Simulation summary

Task: estimate the transition-state theory on r2SCAN+rVV10 result for one NH3 molecule in SiO2 (amorphous, densified) (at one supercell's bottleneck, ringed by 6 Si and 6 O atoms and centred 2.05 Å from the nearest atom of the empty host, with a closest H–O contact of 1.70 Å) (remark: not checked against measurements; the glass is a bond-switching model; a lower path may be missing; uncertain by an order of magnitude or more; a real film may be far more permeable).
Answer: decadic logarithm of the gas permeability coefficient in mol·m⁻¹·s⁻¹·Pa⁻¹ for that cell at infinite dilution and 200 °C -36.6, decadic logarithm of the gas permeability coefficient in mol·m⁻¹·s⁻¹·Pa⁻¹ for that cell at infinite dilution and 400 °C -30.6 and decadic logarithm of the gas permeability coefficient in mol·m⁻¹·s⁻¹·Pa⁻¹ for that cell at infinite dilution and 900 °C -24.4